Simulation summary

rev-vdW-DF2//r2SCAN+rVV10 predicts that the reaction Si-H* + Sb(OEt)3 → Si-Sb(OEt)2* + EtOH (ligand exchange on a hydrogen-ended surface) on H-terminated Si(100)-(2×1) with one H per dimer atom (1.18 nm² surface cell) (remark: not checked against measurements) has an activation barrier from the adsorbed state of 0.80 eV, a transition state energy with respect to the isolated reactants of 0.26 eV and an E_a,rev (from adsorbed products) of 0.17 eV.
HSE06-D3(BJ)//r2SCAN+rVV10 with a CCSD(T) cluster correction gives the etch step (*N)2Si(OH)2 + HF(g) → (*N)SiF(OH)2 + *NH (HF breaking the Si-N back bond; once the site has reacted with 1 H2O; the site also has a dative bond to *NH2) on β-Si3N4(0001) (NH2: 6.0 nm⁻², NH: 6.0 nm⁻²) (1.50 nm² surface cell) (remark: r2SCAN+rVV10 missed its lab check on barriers; a higher saddle may lie on the way; a lower path may exist; includes the relief of any strain from the step before) an energy barrier from the adsorbed reactants to the transition state of 1.43 eV and a barrier height relative to the separated reactants of 0.71 eV.
RPBE//r2SCAN+rVV10 gives the reaction Cu(acac)2 → Cu(acac)* + acac* (dissociative adsorption) on uncovered Cu(111) surface (0.88 nm² surface cell) (remark: r2SCAN+rVV10 missed its lab check on barriers; crowded by its periodic images) an activation barrier from the adsorbed state of 0.19 eV, a transition state energy with respect to the isolated reactants of 1.37 eV, a reverse activation barrier E_a(rev) of 0.18 eV and an effective energy barrier (largest climb from any state to any later state on the path) of 1.37 eV.
r2SCAN+rVV10 predicts that the etch step (*Ge)GeF3 + H(g) → *Ge• + GeHF3(g) (H• breaking the last Ge-Ge back bond; once the site has reacted with 2 F2) on Si0.5Ge0.5(100)-(2×1), with one F on each dimer atom (1.22 nm² cell) (remark: this method missed its lab check on barriers; no saddle was found; one random arrangement of the alloy; semilocal DFT tends to lower or remove radicals' barriers) has a ΔE‡ relative to the initial state of 0.00 eV.
rev-vdW-DF2//r2SCAN+rVV10 gives the etch step CH2F2(g) → CH2F (on 1 O and 1 Y) + F (on 3 Y) (CH2F2 breaking its C-F bond) on clean bixbyite Y2O3(111) surface (1.94 nm² surface cell) (remark: not checked against measurements) an energy barrier from the adsorbed reactants to the transition state of 1.42 eV, a barrier height relative to the separated reactants of 0.65 eV and a backward barrier of 3.79 eV.
HSE06-D3(BJ)//r2SCAN+rVV10 predicts that the reaction Ge-H* + Ti(OiPr)4 → Ge-Ti(OiPr)3* + iPrOH (ligand exchange on a hydrogen-ended surface) on H-terminated Ge(100)-(2×1) with one H per dimer atom (1.28 nm² surface cell) (remark: not checked against measurements; crowded by its periodic images; the saddle may be that of another motion) has an activation barrier from the adsorbed state of 0.78 eV, a transition state energy with respect to the isolated reactants of -0.22 eV and an E_a,rev (from adsorbed products) of 0.40 eV.
HSE06-D3(BJ)//r2SCAN+rVV10 gives the etch step (*O)2SiF2 + Cl2(g) → (*O)SiClF2 + *OCl (Cl2 breaking the Si-O back bond; once the site has reacted with 1 HF) on amorphous SiO2 surface with 1.4 free OH/nm² (Si site, starting coordination 2 F (1.58, 1.58 Å) + 2 O (1.59, 1.61 Å), rupture of the 1.61 Å bond, lateral cell area 1.45 nm²) (remark: r2SCAN+rVV10 missed its lab check on barriers; a lower path may exist; one patch of a glass that a learned potential made; one site of one small amorphous model; other bonds change too; the surface is metastable, as it has a lower form) an energy barrier from the adsorbed reactants to the transition state of 3.08 eV, a barrier height relative to the separated reactants of 2.71 eV, a backward barrier of 2.19 eV and an overall reaction barrier, taken as the greatest climb from any state to one after it of 3.08 eV.
r2SCAN+rVV10 gives the etch step *RuI + *I → RuI2(g) (the Ru is an adatom, and takes I from the terrace) on Ru(0001) with 4.0×10¹⁴ cm⁻² I adsorbed on the terrace (1.01 nm² surface cell) (remark: not checked against measurements) an activation energy E_a of 0.27 eV and a reverse activation barrier relative to the adsorbed products of 0.07 eV.
HSE06-D3(BJ)//r2SCAN+rVV10 predicts that the reaction O-AlMe(OiPr)* + N2O → O-Al(OMe)(OiPr)* + N2 (oxidant's insertion; following O-H* + AlMe2(OiPr) → O-AlMe(OiPr)* + CH4; the grafted Al is bonded to one O and one OH of the surface) on hydroxylated α-Al2O3(0001) with 15.3 bridging OH per nm² (1.37 nm² supercell) (remark: not checked against measurements) has an E_a (from the adsorbed state) of 1.85 eV, an E_TS relative to the separated reactants of 1.47 eV, an activation barrier for the reverse reaction, starting from the adsorbed products of 4.98 eV and an overall energy barrier including desorption (largest rise from any state to a subsequent one) of 1.85 eV.
rev-vdW-DF2//r2SCAN+rVV10 gives the ligand transfer F* + Si(CH3)4 → CH3* + SiF(CH3)3, which hands CH3 to a top Ga atom (originally bonded to 3 N and 3 F) on GaN(0001) with 3 F per 4 outermost Ga atoms (1.40 nm² surface cell) (remark: r2SCAN+rVV10 missed its lab check on barriers; a higher saddle may lie on the way; the polar slab has an unscreened field) an intrinsic activation energy (relative to the adsorbed reactant) of 0.50 eV, a TS energy relative to separated reactants of -0.27 eV and a reverse activation barrier relative to the adsorbed products of 1.06 eV.
r2SCAN+rVV10 predicts that the reaction AlMe3 → AlMe2* + Me* (dissociative adsorption) on uncovered Au(111) surface (1.16 nm² surface cell) (remark: this method missed its lab check on barriers) has an activation barrier from the adsorbed state of 0.13 eV, a transition state energy with respect to the isolated reactants of -0.90 eV, a reverse activation barrier E_a(rev) of 0.16 eV and an effective energy barrier (largest climb from any state to any later state on the path) of 0.13 eV.
rev-vdW-DF2//r2SCAN+rVV10 predicts that the ligand transfer F* + B(CH3)3 → CH3* + BF(CH3)2, which hands CH3 to a top Al atom (originally bonded to 5 F) on α-AlF3(11-20) (1.39 nm² surface cell) (remark: r2SCAN+rVV10 missed its lab check on barriers) has an intrinsic activation energy (relative to the adsorbed reactant) of 0.39 eV, a TS energy relative to separated reactants of -0.12 eV and a reverse activation barrier relative to the adsorbed products of 0.23 eV.
ωB97M-V//r2SCAN+rVV10 predicts that the reaction AsH3(g) → AsH2* + H* (dissociative adsorption; AsH2 goes to the Ga atom and H to the As atom) at two bonded surface atoms (bare Ga and bare As) on clean (110) surface of GaAs strained in-plane by −3.0% (1.27 nm² surface cell) (remark: r2SCAN+rVV10 missed its lab check on barriers) has an activation barrier from the adsorbed state of 1.50 eV, a transition state energy with respect to the isolated reactants of 0.85 eV and a reverse activation barrier E_a(rev) of 0.95 eV.
ωB97M-V//r2SCAN+rVV10 gives the ligand transfer F* + SiFCl3 → Cl* + SiF2Cl2, which hands Cl to a top Zn atom (originally bonded to 4 F and 1 O) on F-terminated wurtzite ZnO(10-10) with 11.9 F/nm² (1.34 nm² surface cell) (remark: r2SCAN+rVV10 missed its lab check on barriers; the surface is metastable, as it has a lower form) an intrinsic activation energy (relative to the adsorbed reactant) of 0.44 eV, a TS energy relative to separated reactants of -0.08 eV, a reverse activation barrier relative to the adsorbed products of 1.49 eV and an overall barrier including desorption (largest rise from any state to a later one) of 0.50 eV.
ωB97M-V//r2SCAN+rVV10 predicts that the reaction O-Co(C5H5)* + H2O → O-Co(OH)* + CpH (co-reactant's ligand exchange; following O-H* + CoCp2 → O-Co(C5H5)* + CpH; the grafted Co is bonded to two O of the surface) on m-HfO2(-111) surface with mixed hydroxylation, 2.3 bridging and 2.3 terminal OH per nm² (1.31 nm² surface cell) (remark: r2SCAN+rVV10 missed its lab check on barriers; a spin crossing wasn't calculated; the barrier may be largely the molecule's release from another site) has an activation barrier from the adsorbed state of 1.48 eV, a transition state energy with respect to the isolated reactants of 0.10 eV, an E_a,rev (from adsorbed products) of 0.63 eV and an overall energy barrier including desorption (largest rise from any state to a later one) of 1.61 eV.